First-principles data

With r2SCAN+rVV10, we obtain for BeCd3S2Se2 in R3m ((10-10) biaxial strain, ε = +0.5%) a volume of 24 Å³/atom.

Calculations on Be4S3O in Amm2 with DFT (r2SCAN) yield a volume of 13 Å³/atom.